{"compound": "elementary step CH3C(CH3)N* + * → CH3C(CH2)N* + H* on Al3Ta(110) with Al termination", "method": "optB88-vdW//rev-vdW-DF2", "remark": "the same calculation in rev-vdW-DF2 missed its lab check", "activation barrier from the adsorbed reactant [eV]": 1.05}
{"compound": "amorphous SiBCN with 8% H (modelled as Si28B24N54C8H10)", "system": "reaction B-N + H2O → B-OH + H-N of one molecule with one B-N bond, mean over 3 typical bonds", "method": "rev-vdW-DF2 on r²SCAN+rVV10 geometries", "remark": "barely checked against measurements; the glass is a bond-switching model; this glass's gap and easiest reactions may be those of defects; probably about 0.2 eV too low, to judge by coupled cluster on molecules; many such bonds gave no path; at some sites the attacked bond doesn't fully break", "transition-state energy (relative to the free gas and the empty glass) [eV]": 0.96, "activation barrier (from the molecule's lowest state beside the bond) [eV]": 1.57}
{"compound": "InGaZnO4 with an amorphous structure", "system": "O atom (bonded to 2 Ga and 1 Zn; 3.03 Å from the defect) at an O vacancy (charge 0; the missing O was bonded to 1 Ga and 2 Zn; nearest metals Zn at 1.6 Å, Ga at 1.7 Å, Zn at 1.8 Å, Zn at 2.7 Å and Zn at 3.3 Å)", "method": "DFT-r2SCAN", "remark": "such values missed their lab check; a learned potential made the glass", "quadrupole coupling C_Q of ¹⁷O [MHz]": 4.76, "field-gradient asymmetry η": 0.37}
{"compound": "decomposition of chemisorbed or physisorbed SiClI to surface-bound SiCl and I on Co/Si-terminated CoSi(100)", "method": "harmonic transition-state theory on optB88-vdW//rev-vdW-DF2", "remark": "the same calculation in rev-vdW-DF2 missed its lab check on barriers", "log10 of the forward rate constant in s⁻¹ (200 °C)": 10.5, "log10 of the forward rate constant in s⁻¹ (300 °C)": 10.9, "log10 of the forward rate constant in s⁻¹ (400 °C)": 11.1, "log10 of the backward rate constant in s⁻¹ (300 °C, per site at unit coverages)": 11.0}
{"compound": "interlayer of oxygen (14.3 atoms/nm²) sandwiched between Si-terminated (111) surfaces of fluorite-structure NiSi2", "system": "written bottom/top, close-packed rows ∥, the two leads aligned with each other", "method": "DFT-r2SCAN", "remark": "an idealized interface; a lower structure may exist", "mean Bader charge of the interlayer's O atoms [e]": -1.69, "shortest O-Si distance [Å]": 1.59, "shortest O-Ni distance [Å]": 2.85}
{"compound": "gas-phase ion-pair formation e⁻ + TiF4(py) → TiF4⁻ + pyridine⁺ + e⁻", "system": "py: pyridine", "method": "r²SCAN-D4//ωB97X-D3(BJ)", "remark": "not checked against measurements", "thermochemical threshold energy at 0 K [eV]": 8.53}
{"compound": "tetragonal (P42/nmc) ZrO2 with Ba on 3.12% of the cation sites and compensating vacancies on 1.56% of the O sites", "system": "clamped to the polar phase's (111) plane at +1% biaxial strain, in its own lowest orientation, one quasi-random Zr31BaO63 cell", "method": "DFT (LDA)", "remark": "not checked against measurements; the tetragonal cell is distorted, and is tetragonal only on average", "mean optical permittivity": 5.49}
{"compound": "Ru", "space_group": "P63/mmc", "system": "step along [-12-10] on the (10-10) surface, unreconstructed, terrace ending in a close pair of planes, one layer high, from the vicinal (20-21) surface with terraces 8.5 Å wide, second lowest-energy edge termination in PBEsol, whose least coordinated atom is Ru with 6 neighbours", "method": "DFT-PBEsol", "remark": "such dipoles came out smaller than the few measured ones", "step dipole moment per period (positive if it lowers the work function) [D]": 0.292}
{"compound": "a-InGaO (In:Ga = 2:1)", "system": "In atom (with a share of the trapped electrons; neighbours O at 2.05, 2.14, 2.18 and 2.20 Å; nearest metal In at 2.78 Å; 4.86 Å from the defect) at interstitial H (charge -1; as a hydroxyl; nearest metals Ga at 2.4 Å, In at 2.5 Å, Ga at 2.6 Å, In at 2.6 Å and In at 2.7 Å)", "method": "r²SCAN ΔSCF", "remark": "not checked against measurements; a learned potential made the glass; metals trap two of the electrons, and in HSE06 such forms are almost never as stable as charge +1; without the cell's charged background, about 0.2 eV higher per unit of positive charge", "core-level In 3d binding-energy shift (relative to its element's mean in the defect-free film) [eV]": -0.55}
{"compound": "lone Cu atom on a substrate-free pristine hexagonal bilayer SiO2 membrane", "method": "rev-vdW-DF2 on r²SCAN+rVV10 geometries", "remark": "the same calculation in r2SCAN+rVV10 missed its lab check", "binding energy (at its deepest site, against the free atom, positive if bound) [eV]": 0.20, "energy relative to the free atom (at the transition state for passing through) [eV]": 0.15}
{"compound": "monoclinic ZrO2(-111), hydroxylated (4.5 bridging OH per nm²)", "system": "inhibitor layer of aniline (bound by aniline + OH* → C6H6N* + H2O), 1.33 nm² surface unit cell", "method": "rev-vdW-DF2//r²SCAN+rVV10", "remark": "r2SCAN+rVV10 missed its lab check on layers' densities and losses", "saturation coverage (until sites run out or further molecules gain over 0.5 eV less than the first) [molecules per nm²]": 3.0}
{"compound": "cubic Y2O3", "space_group": "Ia-3, #206", "system": "oxygen–hydrogen defect pair (O_{i}–H_{i}), charge +1, atom: Y with 7 O at 2.23 to 2.37 Å and 1 H at 2.35 Å, 2.3 Å from the defect", "method": "PBEsol ΔSCF on r²SCAN geometries", "remark": "such values missed their lab check, which had only other elements", "core-level Y 3d binding-energy shift (relative to the same site in the perfect crystal) [eV]": 0.43, "core-level Y 3d binding-energy shift (relative to the mean over Y's sites in the perfect crystal) [eV]": 0.41}
{"compound": "gaseous Si(OMe)2(OEt)", "system": "name: ethoxodimethoxosilicon", "method": "binary-encounter-Bethe (BEB) theory on Hartree-Fock orbitals with an ωB97M-V threshold", "remark": "not checked against measurements", "total electron-impact ionization cross section at 50 eV [Å²]": 16.0, "total electron-impact ionization cross section at 70 eV [Å²]": 17.5, "total electron-impact ionization cross section at 100 eV [Å²]": 17.5, "total electron-impact ionization cross section at 200 eV [Å²]": 14.4, "total electron-impact ionization cross section at 500 eV [Å²]": 8.65, "total electron-impact ionization cross section at 1000 eV [Å²]": 5.29}
{"compound": "hydroxylated α-cristobalite SiO2(101) with 4.9 single silanols per nm²", "system": "reaction O-MoCl4* + N2H4 → O-MoCl3(NHNH2)* + HCl (co-reactant's ligand exchange; following O-H* + MoCl5 → O-MoCl4* + HCl; the grafted Mo is bonded to one O of the surface), surface cell area 1.63 nm²", "method": "transition-state theory on rev-vdW-DF2//r²SCAN+rVV10", "remark": "r2SCAN+rVV10 missed its lab check on barriers; a lower path may exist", "log10 of the rate of crossing the barrier in s⁻¹ (from the gas at 1 Torr, per free site, 400 °C)": 2.3, "log10 of the rate constant of crossing the barrier in s⁻¹ (from the adsorbed state, 100 °C)": -3.9, "log10 of the rate constant of crossing the barrier in s⁻¹ (from the adsorbed state, 200 °C)": -0.5, "log10 of the rate constant of crossing the barrier in s⁻¹ (from the adsorbed state, 300 °C)": 1.7, "log10 of the rate constant of crossing the barrier in s⁻¹ (from the adsorbed state, 400 °C)": 3.3}
{"compound": "amorphous oxide with a metal composition of In:Ga:Zn = 2:3:1", "system": "Zn atom (neighbours O at 1.99, 2.01, 2.03 and 2.18 Å; nearest metal Ga at 3.15 Å; 2.03 Å from the defect) at an O vacancy (charge +1; the missing O was bonded to 2 Ga and 1 Zn; nearest metals Ga at 1.8 Å, Zn at 2.0 Å, In at 2.5 Å, Ga at 3.0 Å and Zn at 3.2 Å)", "method": "HSE06 on r²SCAN geometries", "remark": "not checked against measurements; a learned potential made the glass; it may ionize in a larger cell; the isotropic part lacks core polarization; this form is never the stable one in HSE06", "isotropic ⁶⁷Zn hyperfine coupling [MHz]": 74.1, "principal ⁶⁷Zn hyperfine value (smallest in size) [MHz]": 70.2, "principal ⁶⁷Zn hyperfine value (middle in size) [MHz]": 71.5, "principal ⁶⁷Zn hyperfine value (largest in size) [MHz]": 80.5}
{"compound": "gas-phase dissociation GeMe3(NC4H8) → GeMe2(NC4H8) + CH3", "system": "ligand: pyrrolidino", "method": "r²SCAN-D4//ωB97X-D3(BJ)", "remark": "not checked against measurements", "bond dissociation energy at 0 K [eV]": 2.99}
{"compound": "reaction 1/2 [RhCl(PF3)2]2(g) → Rh(s) + 2 PF3(g) + Cl(g)", "method": "rev-vdW-DF2", "remark": "this method missed its lab check, putting depositions too far uphill", "electronic reaction energy [eV]": 3.33, "reaction free energy with each gas at 1 bar (200 °C) [eV]": 1.44, "reaction free energy with each gas at 1 bar (300 °C) [eV]": 1.08, "reaction free energy with each gas at 1 bar (400 °C) [eV]": 0.72}
{"compound": "Hf-doped SrTiO3 perovskite (1 Hf replacing Ti per 4 f.u.)", "system": "stress-free, space group P1, pseudocubic axes a ≤ b ≤ c, single domain at 0 K and fixed strain", "method": "DFT (LDA)", "remark": "the same calculation in r2SCAN+rVV10 missed its lab check; a very soft mode makes the permittivity uncertain along one axis; functionals disagree over twofold along one direction; the cell is polar, so this may be a frozen ferroelectric's response; its symmetry isn't settled; omits the quantum motion that keeps real SrTiO3 non-polar", "mean static permittivity": 214, "static permittivity along a": 329, "static permittivity along b": 255, "static permittivity along c": 57.5}
{"compound": "defect of charge +2 consisting of holes self-trapped as a peroxide in an amorphous oxide of indium, gallium and zinc in the atomic ratio 10:1:1", "system": "on atoms up to a few Å from a valence-band-edge O atom initially bound to Zn at 1.91 Å and to In at 2.09 and 2.11 Å", "method": "HISS", "remark": "a learned potential made the glass; not checked against measurements, and a related check on crystals missed; a single hole may be bound too weakly; one site in one model; a lower form of another sort isn't counted", "effective correlation energy U [eV]": -0.88}
{"compound": "oxidation of the Si–Sn bond in the SiGeSn cluster model SiF3-SnH3 by HO2⁻ in water", "system": "3 additional explicit water molecules, 1 M etchant, stepwise oxidation", "method": "PBE0-D3(BJ)/SMD//B3LYP-D4", "remark": "this method missed its lab check", "Gibbs energy of the seventh intermediate relative to the separated reactants (adduct, 25 °C) [kJ/mol]": -53.7, "Gibbs energy of the eighth transition state relative to the separated reactants (Sn-O forms, Si-Sn breaks and O-O breaks, 25 °C) [kJ/mol]": -29.8, "Gibbs energy of the product complex relative to the separated reactants (25 °C) [kJ/mol]": -499.9}
{"compound": "amorphous HfO2 film surface with an areal OH density of 6.7/nm²", "system": "reaction [C6H6N]* + HfI4 → I* + [C6H6N]HfI3 at a full inhibitor layer of aniline (bound by aniline + OH* → C6H6N* + H2O; 4.2 per nm²), less one molecule per cell,, 1.19 nm² surface unit cell", "method": "rev-vdW-DF2//r²SCAN+rVV10", "remark": "not checked against measurements; in the adsorbed product the ligand only bridges to the surface; one patch of a glass that a learned potential made", "reaction energy (from the separated reactants to the adsorbed products) [eV]": 0.18}
{"compound": "(100) face of β-ZrF4", "system": "reaction Zr* + 4 F* + 2 Hhfac(g) → Zr vacancy + ZrF2(hfac)2(g) + 2 HF(g) at a top Zr atom (originally bonded to 6 F), surface unit cell of 1.54 nm²", "method": "ωB97M-V//r²SCAN+rVV10", "remark": "r2SCAN+rVV10 missed its lab check on which materials etch", "overall reaction energy per atom removed [eV]": 2.98}
{"compound": "reaction IrH(PF3)4(g) + Al(CH3)3(g) → IrAl(s) + 4 PF3(g) + C2H6(g) + CH4(g)", "method": "rev-vdW-DF2", "remark": "this method missed its lab check, putting depositions too far uphill", "electronic reaction energy [eV]": -1.15, "reaction free energy with each gas at 1 bar (200 °C) [eV]": -3.80, "reaction free energy with each gas at 1 bar (300 °C) [eV]": -4.33, "reaction free energy with each gas at 1 bar (400 °C) [eV]": -4.84}
{"compound": "reaction BOCl2(g) + e⁻ → BCl2⁻(g) + O(g)", "method": "ωB97M-V//ωB97X-D3(BJ)", "remark": "not checked against measurements", "thermochemical threshold energy at 0 K [eV]": 4.49}